Simulation summary

Crystal & Space group & Theory & Remark & Energy of mixing from Mn2V2O7 and Cd2V2O7 in the C2/m structure [meV/atom] \\
\hline
monoclinic MnCdV$_{2}$O$_{7}$ & C2 & optB86b-vdW & not the ground state; doubtful: it includes the strain energy of another functional's geometry & 6.103 \\